DFT results

BaSi4O9 (P-6c2); r2SCAN+D3(BJ); energy of formation: -3.14 eV/atom
Bi2Te3 (Pnma); r2SCAN+D3(BJ); energy of formation: -0.22 eV/atom; vs measured: Bi2Te3 (R-3m): formation enthalpy = -77.4 kJ/mol (298 K)
Mg2Ge2PSbAs2 (C2); r²SCAN; energy of formation: -0.30 eV/atom
HfNb2Si2 (P4/mbm); vdW-DF-C09 (remark: doubtful: it includes the strain energy of another functional's geometry); energy of formation: -0.78 eV/atom
ScZr4In5 (P4/mmm); PBEsol; energy of formation: -0.42 eV/atom
In2Ga2AlP4Sb (Pm); MACE-MPA-0+D3(BJ) (machine-learned potential); energy of formation: -0.25 eV/atom
Ni6Ag2Co3CuSn4 (Cm); PET-OMat-S (machine-learned potential); energy of formation: 0.04 eV/atom
MgCu2SiSe3Te (Cm); PBEsol; energy of formation: -0.44 eV/atom
Cr3MoFe16Rh4 (P-43m); PBEsol (remark: doubtful); energy of formation: 0.00 eV/atom
MgRhCoSi (F-43m); PBEsol; energy of formation: -0.55 eV/atom
OsFeP2 (Pmc21); SevenNet-0 (machine-learned potential) (remark: doubtful: it relaxed to a cell whose proportions differ from the given one's by over 8%); energy of formation: -0.50 eV/atom
Ca10N4Se3S (P1); SevenNet-0 (machine-learned potential); energy of formation: -1.32 eV/atom